DFT results

Crystal, System, Method, Remark, Result
amorphous In-Ga-Zn-O (In:Ga:Zn = 1:4:1), "O atom (bonded to 1 In and 2 Ga; 3.95 Å from the defect) at interstitial H (charge +1; as a hydroxyl; nearest metals Ga at 2.5 Å, Ga at 2.5 Å, Ga at 2.7 Å, Ga at 2.7 Å and Ga at 2.8 Å)", HSE06 on r2SCAN geometries, such values missed their lab check; a learned potential made the glass, ¹⁷O quadrupolar coupling constant C_Q 5.61 MHz
"a-InGaZnO4 (low density, 5.53 g/cc)", "O atom (bonded to 3 In and 1 Zn at 1.94 to 2.27 Å), defect-free, quenched sample 8", HSE06 on r2SCAN geometries, such values missed their lab check; a learned potential made the glass, ¹⁷O quadrupolar coupling constant C_Q 3.27 MHz
amorphous In-Ga-Zn-O (In:Ga:Zn = 2:2:1), "O atom (bonded to 1 In and 2 Ga; 2.86 Å from the defect) at interstitial H (charge -1; as H on metal; nearest metals Zn at 1.6 Å, In at 2.3 Å, In at 2.6 Å, Ga at 3.4 Å and In at 3.6 Å)", DFT-r2SCAN, such values missed their lab check; a learned potential made the glass; usually not the lowest form at this charge, ¹⁷O quadrupolar coupling constant C_Q 5.52 MHz; electric field gradient asymmetry parameter 0.49
amorphous In-Ga-Zn-O (In:Ga:Zn = 3:1:1), "O atom (bonded to 4 In; 3.23 Å from the defect) at an O vacancy holding one H (charge -1; as H on metal; the missing O was bonded to 3 In and 1 Ga; nearest metals Ga at 1.7 Å, In at 2.4 Å, In at 2.6 Å, In at 2.9 Å and In at 3.4 Å)", DFT-r2SCAN, "such values missed their lab check; a learned potential made the glass; it may ionize in a larger cell; metals trap two of the electrons, and in HSE06 such forms are almost never as stable as charge +1; includes a lasting rearrangement of the glass", ¹⁷O quadrupolar coupling constant C_Q 2.15 MHz; electric field gradient asymmetry parameter 0.73
amorphous In-Ga oxide (In:Ga = 1:1), "O atom (bonded to 2 In and 1 Ga; 2.73 Å from the defect) at an O vacancy (charge 0; the missing O was bonded to 2 In and 1 Ga; nearest metals In at 1.6 Å, In at 1.8 Å, Ga at 2.2 Å, Ga at 3.6 Å and Ga at 3.7 Å)", LAK on r2SCAN geometries, such values missed their lab check; a learned potential made the glass, ¹⁷O quadrupolar coupling constant C_Q 5.28 MHz
amorphous indium-zinc oxide (1:1 In:Zn), "O atom (bonded to 3 In and 1 Zn; 2.55 Å from the defect) at interstitial H (charge -1; as H on metal; nearest metals Zn at 1.7 Å, In at 1.8 Å, Zn at 2.5 Å, In at 2.8 Å and Zn at 3.3 Å)", DFT-r2SCAN, such values missed their lab check; a learned potential made the glass; usually not the lowest form at this charge, ¹⁷O quadrupolar coupling constant C_Q 1.65 MHz; electric field gradient asymmetry parameter 0.53
amorphous In-Ga-Zn-O (In:Ga:Zn = 2:1:1), "O atom (bonded to 1 In, 1 Ga and 2 Zn; 2.67 Å from the defect) at an O vacancy holding one H (charge +1; as H on metal; the missing O was bonded to 2 In and 1 Ga; nearest metals In at 2.1 Å, In at 2.4 Å, Zn at 2.6 Å, Ga at 2.7 Å and Zn at 3.1 Å)", HSE06 on r2SCAN geometries, "such values missed their lab check; a learned potential made the glass; the sign means little, as η is near 1", ¹⁷O quadrupolar coupling constant C_Q 0.95 MHz
amorphous In-Ga-Zn-O (In:Ga:Zn = 4:2:3), "O atom (bonded to 3 In and 1 Zn at 2.10 to 2.34 Å), defect-free, quenched sample 2", DFT-r2SCAN, such values missed their lab check; a learned potential made the glass, ¹⁷O quadrupolar coupling constant C_Q 4.59 MHz; electric field gradient asymmetry parameter 0.50
amorphous In-Ga-Zn-O (In:Ga:Zn = 1:1:4), "O atom (bonded to 1 In, 1 Ga and 1 Zn; 1.95 Å from the defect) at interstitial H (charge -1; as a hydroxyl; nearest metals Zn at 2.4 Å, Zn at 2.5 Å, Ga at 2.5 Å, Ga at 2.8 Å and In at 3.2 Å)", LAK on r2SCAN geometries, "such values missed their lab check; a learned potential made the glass; it may ionize in a larger cell; metals trap two of the electrons, and in HSE06 such forms are almost never as stable as charge +1; includes a lasting rearrangement of the glass", ¹⁷O quadrupolar coupling constant C_Q 4.74 MHz
amorphous In-Ga-Zn oxide (In:Ga:Zn = 4:1:1), "O atom (bonded to 3 In and 1 Ga; 2.63 Å from the defect) at interstitial H (charge +1; as a hydroxyl; nearest metals Zn at 2.4 Å, In at 2.5 Å, In at 2.6 Å, In at 2.7 Å and In at 2.7 Å)", DFT-r2SCAN, such values missed their lab check; a learned potential made the glass, ¹⁷O quadrupolar coupling constant C_Q 2.76 MHz; electric field gradient asymmetry parameter 0.72
amorphous indium-zinc oxide (1:3 In:Zn), "O atom (bonded to 1 In and 4 Zn at 1.98 to 2.45 Å), defect-free, quenched sample 2", DFT-r2SCAN, such values missed their lab check; a learned potential made the glass, ¹⁷O quadrupolar coupling constant C_Q 3.36 MHz; electric field gradient asymmetry parameter 0.67